Computed values

According to DFT (r2SCAN), HoPS [#62] has a mean Bader charge (Ho) of 1.88 e, a mean Bader charge (P) of -0.58 e and a mean Bader charge (S) of -1.31 e. According to DFT (r2SCAN), PdPt$_{3}$ [#139] has a mean Bader charge (Pd) of 0.17 e and a mean Bader charge (Pt) of -0.06 e. According to DFT (r2SCAN), LaAl2C2 [P-3m1] has a mean Bader charge (La) of 1.29 e, a mean Bader charge (Al) of 2.27 e and a mean Bader charge (C) of -2.92 e. At the DFT (r2SCAN) level, Rh$_{2}$Pd [#164] shows a mean Bader charge (Rh) of 0.03 e and a mean Bader charge (Pd) of -0.06 e. According to r2SCAN+rVV10, GaSnBr$_{5}$ [#9] has a mean Bader charge (Ga) of 1.40 e, a mean Bader charge (Sn) of 1.19 e and a mean Bader charge (Br) of -0.52 e. At the DFT (r2SCAN) level, TiFeC [#189] shows a mean Bader charge (Ti) of 1.53 e, a mean Bader charge (Fe) of 0.08 e and a mean Bader charge (C) of -1.61 e. According to r2SCAN+rVV10, C$_{26}$H$_{18}$N$_{4}$ [#2] has a mean Bader charge (C) of 0.16 e, a mean Bader charge (H) of 0.07 e and a mean Bader charge (N) of -1.31 e. According to DFT (r2SCAN), CoAu$_{2}$Sn$_{6}$ [#14] has a mean Bader charge (Co) of -0.32 e, a mean Bader charge (Au) of -0.86 e and a mean Bader charge (Sn) of 0.34 e.